| formula | space group | method | remark | formation energy [eV/atom] |
|---|---|---|---|---|
| In3ZnSr4 | #123 | r2SCAN+D4 | doubtful: it includes the strain energy of another functional's geometry | -0.4 |
| Fe2Cu3MnGe6 | #12 | PET-OMat-S (machine-learned potential) | - | 0.0 |
| Pd4Cu3In2 | C2/m | HSE06 | - | -0.5 |
| CsAlSe2 | Ama2 | r2SCAN+D4 | doubtful: it includes the strain energy of another functional's geometry | -1.3 |